DFT results

HSE06+D3(BJ) run on molybdenum niobium tin sulfide Mo₂NbSnS₈ in Amm2, -2.4% [001] uniaxial strain finished: calculated band gap E_g = 0.00 eV
PET-OMat-S (machine-learned potential) run on hafnium zirconium molybdenum nitride HfZrMo₂N₄ in R3m finished: bulk elastic modulus = 263 GPa
SCAN+rVV10 run on Mg-La-Pt-Al compound MgLaPt₂Al₂ in P-3m1 finished: mean atomic volume = 19.3 Å3/atom
SevenNet-l3i5 (machine-learned potential) run on Cr-Pt compound CrPt₁₂ in Im-3 (remark: not the ground state) finished: longitudinal wave speed c_L in a polycrystal = 3.840 km s⁻¹, S-wave velocity of the polycrystalline material = 1.913 km s⁻¹, Debye temperature (elastic) = 254.2 K
DFT (PBEsol) run on Ti₃AsO₂ in P-3m1, same cell size and shape as Ti₃PO₂ finished: average DOS within approximately ±0.2 eV of the Fermi level = 0.757 states/eV per atom
r2SCAN+D3(BJ) run on Nb3TeI7 in P3m1, +1.6% uniaxial strain along [11-20] finished: mean strain normal to the load axis = -0.336 %
AM05 run on Cu₂CdGeTe₄ in P1 (remark: doubtful: it includes the strain energy of another functional's geometry) finished: energy difference ΔE with respect to the I-42m ordered configuration = 52.73 meV per atom
r2SCAN meta-GGA run on barium platinum phosphide BaPt₂P in I4₁/amd, +3% (110) biaxial strain finished: mean atomic volume = 26.6 Å3/atom
optB88-vdW run on C18H12AgS12 in P-1 (remark: doubtful: it includes the strain energy of another functional's geometry) finished: ΔE_f = 0.03 eV atom⁻¹
DD-PBE0 run on CF₄ in Fdd2 finished: calculated band gap E_g = 16.84 eV
GW (G₀W₀@PBE) run on SnSi₂O₆ in C2 finished: calculated band gap E_g = 6.09 eV
mBEEF run on V-Ru-Fe compound V₅Ru₂Fe in I4/mmm (remark: doubtful: it includes the strain energy of another functional's geometry) finished: ΔE_f = -0.31 eV atom⁻¹
EV93 run on tantalum manganese selenide TaMnSe₅ in P2₁/m, +0.75% [010] uniaxial strain (remark: not the ground state) finished: average DOS within approximately ±0.4 eV of the Fermi level = 0.301 states/eV per atom, spin polarization P close to the Fermi level = 59.55 %, largest single-site spin moment (m_max) = 3.607 Bohr magnetons
r2SCAN+SOC run on W-Co compound WCo₃ in P-6m2 finished: average DOS within approximately ±0.2 eV of the Fermi level = 0.927 states/eV per atom, largest single-site spin moment (m_max) = 1.898 Bohr magnetons, largest single-atom μ_orb (magnitude) = 0.110 Bohr magnetons
DFT (PBEsol) run on Nb2Co2GaBi in I-42d finished: mean atomic volume = 16.6 Å3/atom
AM05 run on Ti-Sn compound Ti₃Sn in Pm-3m, +2.25% [110]/[001] shear strain (remark: doubtful) finished: average Fermi velocity = 1.894 10⁵ m/s
rVV10 run on C₂H₁₂F₆N₂Si in C2/c finished: conduction-band effective mass = 0.96 mₑ
r2SCAN meta-GGA run on zirconium carbide Zr₆C in P-31m finished: mass density = 6.238 g/cm^3, average nearest-neighbor distance ⟨d_NN⟩ = 2.280 angstrom, lattice constant a = 5.716 angstrom, unit-cell parameter c = 5.262 angstrom, mean first-shell distance ⟨R⟩ for the Zr site = 2.280 angstrom
mBEEF run on cesium calcium phosphide CsCaP in P4/nmm (remark: doubtful) finished: hole effective mass m_h* harmonically averaged over directions = 1.563 mₑ
HSE06 hybrid DFT run on HfZr₂SiC₄ in P3m1, at 10 GPa finished: calculated direct band gap = 1.630 eV, hole effective mass m_h* harmonically averaged over directions = 1.076 mₑ
DFT (PBEsol) run on Ti-Ta-Fe-Ni compound TiTaFeNi in F-43m finished: lowest q = 0 optical phonon frequency ν_opt (minus sign if imaginary) = 121.3 cm⁻¹
r2SCAN meta-GGA run on HfZr₂S₂Te₃Se in P1, 31% unlike-species pairs, Cm ordering (remark: doubtful: it includes the strain energy of another functional's geometry) finished: energy relative to the Cm ordering with 44% unlike pairs = -1.465 meV per atom
DFT (PBEsol) run on potassium silver mercury sulfide KAgHgS₂ in P1 finished: conduction-band effective mass = 0.21 mₑ
r2SCAN+rVV10 run on Pt-Ni compound PtNi₄ in I4/mmm finished: net magnetic moment μ = 0.67 Bohr magnetons per atom